With PET-OMat-S (machine-learned potential), we obtain for ZrSn₃S₈ (R-3m) a volume of 24 Å³/atom. Calculations on InB5N6 (P-62m) (at 6 GPa) with rev-vdW-DF2 yield a volume of 9 Å³/atom. With DFT-PBE, we obtain for TbPr₂MnB₇ (Cmcm) a volume of 12 Å³/atom. Calculations on CdZnTe₂ (P-4m2) with DFT-PBEsol yield a volume of 31 Å³/atom.